Task: estimate the DFT-LDA result for Zn_Ag in NaAgIn₂Te₄ (space group I4̄) (1 in 4) (remark: doubtful: it includes the strain energy of another functional's geometry).
Answer: energy of substitution 0.09 eV

Q: What does vdW-DF3-opt1 give for the (010) surface of CoSn4 (space group Ccce) (5.7 Å film)?
A: The workfunction is 4.31 eV.

Task: estimate the r2SCAN+SOC result for VMo₂C₂ (space group R3̄m) (remark: doubtful: it includes the strain energy of another functional's geometry).
Answer: E_f -0.30 eV/atom

Task: estimate the TPSS result for Be_Mg in magnesium tetraboride (MgB₄) (space group Pnma) (1 in 8) (remark: doubtful: it includes the strain energy of another functional's geometry).
Answer: energy of substitution 1.60 eV

Q: What does PET-OMat-S (machine-learned potential) give for FeNbGe₂ (space group P4/nmm)?
A: The wavenumber of the lowest-lying optical phonon at the Brillouin zone centre (negative if imaginary) is 93.58 1/cm.

Task: estimate the HSE06 hybrid DFT result for neutral V_Se (next to 3 Co and 1 Fe) in CuFeCo₄Se₈ (space group I4̄m2) (28-atom cell) (remark: not the ground state).
Answer: electronic DOS in a window of about ±0.4 eV centered on the Fermi energy 0.102 states/eV per atom, spin polarization ratio near the Fermi energy 66.05 %, total spin moment per cell 10 Bohr magnetons and largest atomic spin magnetic moment 3.754 Bohr magnetons

Q: What does r2SCAN+D3(BJ) give for an atomically thin sheet of Mo₂SeS₃ (space group Pm) (3 layers)?
A: The computed min. direct gap is 1.138 eV.

Task: estimate the HSE06 hybrid DFT result for Te_Hf in K2PtCl6-type rubidium hafnium chloride (1 in 4) (remark: doubtful: it includes the strain energy of another functional's geometry).
Answer: energy of substitution 7.32 eV

Q: What does MACE-MPA-0 (machine-learned potential) give for Au_Pd in CaYRhPd (space group F4̄3m) (1 in 8)?
A: The energy of substitution is 0.01 eV.

Q: What does r2SCAN meta-GGA give for Sb substituting for Mo (11-fold site) in Mo3Al8 (space group C2/m) (1 in 9)?
A: The energy of substitution is 3.62 eV.

Q: What does HSE06 hybrid DFT give for I_Te (site 2 of 7) in Ge₂Sb₄SeTe₇ (space group Pm) (1 in 14)?
A: The computed HOMO-LUMO gap is 0.000 eV.

Q: What does r2SCAN meta-GGA give for a neutral W-on-Mo antisite (site 3 of 3) in W7Mo5 (space group Cmmm) (24-atom cell)?
A: The electronic DOS in a window of about ±0.4 eV centered on the Fermi energy is 0.504 states/eV per atom.